tetragonal Cs4Sr4AsPBi2 (I4mm, tetragonal); hybrid DFT (HSE06) (remark: doubtful: it includes the strain energy of another functional's geometry); mixing energy relative to Cs2Sr2AsBi and Cs2Sr2PBi in the P4mm structure -0.251 meV atom⁻¹